KBiS2 (R-3m), Bi on K's site, in the growth that favours it most; r²SCAN+rVV10 with HSE06 band edges (remark: further charges may be stable); formation energy with Fermi level at valence band top (charge +2): -2.74 eV; formation energy with Fermi level at valence band top (charge +1): -0.61 eV; formation energy with Fermi level at valence band top (charge 0): 1.52 eV
rock salt PbTe (Fm-3m), point defect Co_Pb, under the most favorable growth conditions for the defect; r²SCAN+rVV10 with HSE06 band edges; formation energy with Fermi level at valence band top (charge +3): 2.07 eV; formation energy with Fermi level at valence band top (charge +2): 1.61 eV; formation energy with Fermi level at valence band top (charge +1): 1.53 eV; formation energy with Fermi level at valence band top (charge 0): 1.10 eV; formation energy with Fermi level at valence band top (charge -1): 1.93 eV; formation energy with Fermi level at valence band top (charge -2): 3.22 eV
M'-O4TaY (P2/c), point defect V_Ta, under the most favorable growth conditions for the defect; r²SCAN with HSE06 band edges; formation energy with Fermi level at valence band top (charge +3): 3.16 eV; formation energy with Fermi level at valence band top (charge +2): 3.40 eV; formation energy with Fermi level at valence band top (charge 0): 5.87 eV; formation energy with Fermi level at valence band top (charge -1): 8.08 eV; formation energy with Fermi level at valence band top (charge -2): 10.91 eV; formation energy with Fermi level at valence band top (charge -3): 13.78 eV
monoclinic lead titanium oxide PbTiO3 (C2/c), point defect Pb_i, under the most favorable growth conditions for the defect; r²SCAN with HSE06 band edges (remark: further charges may be stable); formation energy with Fermi level at valence band top (charge +4): -4.58 eV; formation energy with Fermi level at valence band top (charge +2): -3.24 eV; formation energy with Fermi level at valence band top (charge +1): -0.94 eV; formation energy with Fermi level at valence band top (charge 0): 1.83 eV; formation energy with Fermi level at valence band top (charge -1): 5.47 eV; formation energy with Fermi level at valence band top (charge -2): 8.07 eV
GaAl2P3 (Cc), Co on Ga's site, in the growth that favours it most; r²SCAN with HSE06 band edges (remark: further charges may be stable); formation energy with Fermi level at valence band top (charge +2): 1.78 eV; formation energy with Fermi level at valence band top (charge +1): 1.58 eV; formation energy with Fermi level at valence band top (charge 0): 2.19 eV; formation energy with Fermi level at valence band top (charge -1): 2.73 eV; formation energy with Fermi level at valence band top (charge -2): 5.15 eV
rhombohedral CMgN2 (R-3m), point defect Li_Mg, under the most favorable growth conditions for the defect; r²SCAN with HSE06 band edges (remark: further charges may be stable); formation energy with Fermi level at valence band top (charge 0): 2.48 eV; formation energy with Fermi level at valence band top (charge -1): 3.43 eV
wurtzite GaN (P63mc), Al on Ga's site, in the growth that favours it most; r²SCAN with HSE06 band edges; formation energy with Fermi level at valence band top (charge 0): -0.05 eV
27R-CSi (R3m), point defect Ti_Si, 3a site, fractional coordinates 0, 0, 0.3, growth limit where the defect forms most readily; r²SCAN with HSE06 band edges; formation energy with Fermi level at valence band top (charge 0): 2.24 eV; formation energy with Fermi level at valence band top (charge -1): 5.41 eV; formation energy with Fermi level at valence band top (charge -2): 8.95 eV
β-BeO, point defect Co_Be, under the most favorable growth conditions for the defect; r²SCAN with HSE06 band edges; formation energy with Fermi level at valence band top (charge +3): -0.51 eV; formation energy with Fermi level at valence band top (charge +2): -1.23 eV; formation energy with Fermi level at valence band top (charge +1): -0.84 eV; formation energy with Fermi level at valence band top (charge 0): 1.55 eV; formation energy with Fermi level at valence band top (charge -1): 7.80 eV; formation energy with Fermi level at valence band top (charge -2): 15.88 eV
monoclinic BCuSSe (Cc), point defect N_S, under the most favorable growth conditions for the defect; r²SCAN with HSE06 band edges; formation energy with Fermi level at valence band top (charge 0): 3.14 eV; formation energy with Fermi level at valence band top (charge -1): 3.20 eV
cubic cadmium beryllium sulfide Cd3BeS4 (P-43m), point defect S_Cd, under the most favorable growth conditions for the defect; r²SCAN with HSE06 band edges (remark: further charges may be stable); formation energy with Fermi level at valence band top (charge -2): 5.64 eV
tetragonal Be2STe (I-42d), point defect Li_Be, under the most favorable growth conditions for the defect; r²SCAN with HSE06 band edges (remark: further charges may be stable); formation energy with Fermi level at valence band top (charge 0): 1.20 eV; formation energy with Fermi level at valence band top (charge -1): 1.95 eV
Ag2InGaTe4 (I-4), Ag on In's site, in the growth that favours it most; r²SCAN+rVV10 with HSE06 band edges (remark: further charges may be stable); formation energy with Fermi level at valence band top (charge 0): 1.27 eV; formation energy with Fermi level at valence band top (charge -1): 1.37 eV; formation energy with Fermi level at valence band top (charge -2): 1.83 eV
SrCuScSe2S (Cmcm), Co on Sc's site, in the growth that favours it most; r²SCAN with HSE06 band edges; formation energy with Fermi level at valence band top (charge 0): 1.60 eV; formation energy with Fermi level at valence band top (charge -1): 1.68 eV; formation energy with Fermi level at valence band top (charge -2): 3.31 eV
cotunnite-type CaH2 (Pnma), point defect Mg_Ca, under the most favorable growth conditions for the defect; r²SCAN with HSE06 band edges; formation energy with Fermi level at valence band top (charge +2): -1.10 eV; formation energy with Fermi level at valence band top (charge 0): 0.99 eV
cubic magnesium tin oxide Mg6SnO8 (Fm-3m), point defect V_Mg, under the most favorable growth conditions for the defect; r²SCAN with HSE06 band edges (remark: The perfect crystal gains by a distortion that a defect or a carrier set off in another calculation, so it is probably unstable at 0 K, and these numbers are for the undistorted form); formation energy with Fermi level at valence band top (charge +2): 3.55 eV; formation energy with Fermi level at valence band top (charge -1): 4.81 eV; formation energy with Fermi level at valence band top (charge -2): 6.82 eV
tetragonal La5Li5N12Si4 (P-4b2), point defect Li_La, Wyckoff position 2d (0, 0.5, 0.5), growth conditions most favorable for the defect; r²SCAN with HSE06 band edges (remark: further charges may be stable); formation energy with Fermi level at valence band top (charge +2): 2.93 eV; formation energy with Fermi level at valence band top (charge +1): 3.57 eV; formation energy with Fermi level at valence band top (charge -1): 4.79 eV; formation energy with Fermi level at valence band top (charge -2): 5.83 eV
LaInS3 (Pnma), N on S's site, site 4c at 0.48 0.25 0.12, in the growth that favours it most; r²SCAN with HSE06 band edges; formation energy with Fermi level at valence band top (charge +1): 1.83 eV; formation energy with Fermi level at valence band top (charge -1): 3.47 eV
cubic AsGa4P3 (P-43m), point defect O_As, under the most favorable growth conditions for the defect; r²SCAN with HSE06 band edges (remark: further charges may be stable); formation energy with Fermi level at valence band top (charge +1): 1.15 eV; formation energy with Fermi level at valence band top (charge 0): 2.47 eV; formation energy with Fermi level at valence band top (charge -1): 3.73 eV; formation energy with Fermi level at valence band top (charge -2): 6.17 eV; formation energy with Fermi level at valence band top (charge -3): 8.58 eV
Zn2SnO4 (Cmmm), O vacancy, site 4j at 0 0.28 0.5, in the growth that favours it most; r²SCAN with HSE06 band edges (remark: further charges may be stable); formation energy with Fermi level at valence band top (charge +2): -2.71 eV; formation energy with Fermi level at valence band top (charge +1): -0.73 eV; formation energy with Fermi level at valence band top (charge 0): 1.01 eV
monoclinic GaPSiSr2 (P2_1/m), point defect P_Si, under the most favorable growth conditions for the defect; r²SCAN+rVV10 with HSE06 band edges (remark: further charges may be stable); formation energy with Fermi level at valence band top (charge +1): 0.19 eV; formation energy with Fermi level at valence band top (charge 0): 0.62 eV
cubic dysprosium oxide Dy2O3 (Ia-3), point defect H_i, under the most favorable growth conditions for the defect; r²SCAN with HSE06 band edges; formation energy with Fermi level at valence band top (charge +1): -1.92 eV; formation energy with Fermi level at valence band top (charge -1): 4.72 eV
monoclinic O3SeSr (P2_1/c), point defect O_i, under the most favorable growth conditions for the defect; r²SCAN+rVV10 with HSE06 band edges (remark: further charges may be stable); formation energy with Fermi level at valence band top (charge 0): 0.91 eV; formation energy with Fermi level at valence band top (charge -2): 7.78 eV
LaTmO3 (Pnma), La vacancy, in the growth that favours it most; r²SCAN with HSE06 band edges; formation energy with Fermi level at valence band top (charge +3): 2.89 eV; formation energy with Fermi level at valence band top (charge +1): 3.46 eV; formation energy with Fermi level at valence band top (charge 0): 5.39 eV; formation energy with Fermi level at valence band top (charge -1): 5.93 eV; formation energy with Fermi level at valence band top (charge -2): 7.25 eV; formation energy with Fermi level at valence band top (charge -3): 8.78 eV